Calculated properties

| crystal | case | method | remark | activation energy from the adsorbed state [eV] | ETS relative to separated reactants [eV] | energy barrier of the reverse step [eV] |
|---|---|---|---|---|---|---|
| otherwise H-covered Si(001)-2×1 | reaction SiH3CH3(g) → SiH2CH3* + H* (dissociative adsorption; SiH2CH3 goes to the Ge atom and H to the Si atom) at the two atoms of one dimer (bare Si and bare Ge), 2.36 nm² cell | ωB97M-V//r2SCAN+rVV10 | r2SCAN+rVV10 missed its lab check on barriers | 0.45 | -0.16 | 2.15 |